First-principles data

Formula, Symmetry, Case, Functional, Remark, Result, experiment
(110) RuBiSb surface, P2_1/c, film thickness 8.7 Å, MACE-MPA-0 (machine-learned potential), -, surface energy σ 1.00 J/m^2, -
Mg3SnSe4, I-42m, -, DFT (PBEsol), -, volumetric mass density 3.675 g/cm^3; mean nearest-neighbour distance 2.614 angstrom; lattice parameter a 6.147 angstrom; c-axis length 12.14 angstrom; avg. distance from Mg to its 4 NNs 2.584 angstrom, -
Hf2ZrCo3, P4/mmm, "cobalt-site copper (14-fold site), substituted fraction x = 1/12", DFT (PBEsol), -, ΔE_sub 0.43 eV, -
Mg4IrCu2, -, "film, in (0001) orientation,, thickness t ≈ 14 Å (ordered-cell indices), Cd substitution at the outermost Mg sites", vdW-DF-cx, -, D(E) averaged from about 0.2 eV below to about 0.2 eV above E_F 0.542 states/eV per atom, -
BaCuSi2P3, P2_1/m, "barium-site strontium, substituted fraction x = 1/6", DFT (PBEsol), -, ΔE_sub 0.35 eV, -
Y2SSeH2, P-3m1, "neutral selenium antisite on the sulfur site, 54-atom cell, chemical potentials of the pure elements", PET-OMat-S+D3(BJ) (machine-learned potential), -, energy of formation 0.65 eV, -
Mg2YPd, Cmcm, -, AM05, -, D(E) averaged from about 0.4 eV below to about 0.4 eV above E_F 0.577 states/eV per atom, -
As3Se4, R-3m, "ultrathin sheet, 1 layer thick", r2SCAN+D3(BJ), -, D(E) averaged from about 0.2 eV below to about 0.2 eV above E_F 0.410 states/eV per atom, -
ordered Al0.75In0.25O, Amm2, -, SG4, -, conduction-band effective mass 0.97 m0, -
ordered In2Si0.5Ge0.5O, C2, -, MS2, "doubtful: the average over energy may be far from the value at the Fermi level itself, and can even change the other way", D(E) averaged from about 0.4 eV below to about 0.4 eV above E_F 0.134 states/eV per atom, -
MgNi4As2, P42/mnm, "(001) surface, 3.7 Å film", r2SCAN meta-GGA, -, mean nearest-neighbour distance 2.312 angstrom; film thickness (nucleus to nucleus) 2.433 angstrom; shortest interatomic distance 2.262 angstrom, -
rutile MoO2, -, -, PBEsol+DMFT, -, largest lasting magnetic moment of any d shell in the paramagnetic regime 1.637 μ_B; largest instantaneous d-shell moment m_inst 2.127 μ_B, -
(11-20) Ge9C surface, R3m, film thickness 7.8 Å, HSE06 hybrid DFT, doubtful: it includes the strain energy of another functional's geometry, surface energy σ 0.91 J/m^2, -
(100) Ti2IrGe2 surface, P4/mnc, film thickness 12.8 Å, HSE06 hybrid DFT, -, work function Φ 3.94 eV, -
Au8Ag3In2, Cmmm, -, SevenNet-0 (machine-learned potential), -, formation enthalpy -0.08 eV atom⁻¹, -
Y3Sn7, Cmmm, -, PET-OMAD-S (machine-learned potential), -, cell volume per atom 25.1 A^3/atom, -
Ca4Bi4O8I3Br, Cm, -, MACE-MPA-0+D3(BJ) (machine-learned potential), -, cell volume per atom 21.0 A^3/atom, -
Cs2SnCl6, P-3m1, "(10-10) surface, 6.2 Å film", HISS, -, calculated E_gap 5.01 eV, "bulk Cs2SnCl6 (vacancy-ordered double perovskite, Fm-3m): band gap = 3.9 eV"
InGa6As6Sb, Cm, "neutral missing gallium atom (site 3 of 6), supercell of 42 atoms", r2SCAN meta-GGA, -, average outward displacement of the defect's nearest neighbors -0.163 angstrom; greatest distance moved by any host atom 0.228 angstrom, -
(11-20) Sc3HfC2Sb2 surface, P3m1, film thickness 5.1 Å, r2SCAN meta-GGA, -, mean nearest-neighbour distance 2.338 angstrom; film thickness (nucleus to nucleus) 4.223 angstrom; shortest interatomic distance 2.091 angstrom, -
(110) HfNbIn surface, I4mm, film thickness 17.5 Å, r2SCAN+D3(BJ), -, work function Φ 4.49 eV, -
(11-20) Zr2S surface, P-3m1, film thickness 14.1 Å, HSE06 hybrid DFT, doubtful: it includes the strain energy of another functional's geometry, surface energy σ 1.77 J/m^2, -
KO2Cl, Cmcm, "oxygen-site phosphorus, dopant: P, 6.25%", r2SCAN meta-GGA, -, calculated largest eigenvalue gap in the neighborhood of the Fermi level 1.138 eV; calculated electronic gap between occupied and empty levels 1.137 eV, -
K3H2F, Immm, -, TASK, -, calculated largest eigenvalue gap in the neighborhood of the Fermi level 6.784 eV; calculated electronic gap between occupied and empty levels 6.784 eV, -